Within rev-vdW-DF2, Mo3S4Se2 [P3m1, No. 156] is found to have a formation energy of -0.67 eV per atom.
zinc silicon nitride [P-6m2, No. 187] was studied in optB88-vdW (remark: doubtful: it includes the strain energy of another functional's geometry), where its formation energy equals 0.29 eV per atom.
Within LDA, InGa3AlN5 [P1, No. 1] (ordered, space group P1, 60% unlike pairs) (remark: doubtful: it includes the strain energy of another functional's geometry) is found to have a formation energy of -0.96 eV per atom.
Within r²SCAN, zirconium silicate [F-43m, No. 216] is found to have a formation energy of -3.20 eV per atom. In experiments on ZrSiO4 (α, I41/amd), the formation enthalpy is -2031.2 kJ/mol (298 K).
WSSe [R3m, No. 160] was studied in PBE+D3(BJ), where its formation energy equals -0.75 eV per atom.
Within r²SCAN, ThCd2 [P6/mmm, No. 191] is found to have a formation energy of -0.21 eV per atom.
Within r²SCAN, HfV2TiSi8 [Cm, No. 8] is found to have a formation energy of -0.38 eV per atom.
In2GaAlO6 [Cm, No. 8] was studied in GGA-PBE (remark: doubtful: it includes the strain energy of another functional's geometry), where its formation energy equals -1.92 eV per atom.
Within PET-MAD-S 1.6 (machine-learned potential), HfZrCN [R3m] is found to have a formation energy of -1.60 eV per atom.
InAlPI [P4mm, No. 99] was studied in LDA, where its formation energy equals -0.14 eV per atom.
TiSiC2 [P-4m2, No. 115] was studied in GGA-PBEsol, where its formation energy equals -0.04 eV per atom.
Within GGA-PBEsol, MoNb2N3 [P-3m1, No. 164] is found to have a formation energy of -0.89 eV per atom.
GaB5N4Sb2 [Amm2, No. 38] was studied in LDA, where its formation energy equals 0.08 eV per atom.
In2AsSb [P-4m2, No. 115] was studied in SCAN, where its formation energy equals -0.24 eV per atom.
Within SCAN, WSnC2 [P3m1, No. 156] (remark: doubtful: it includes the strain energy of another functional's geometry) is found to have a formation energy of 0.90 eV per atom.
LaYCu2Sb4 [P4mm, No. 99] was studied in r²SCAN, where its formation energy equals -0.77 eV per atom.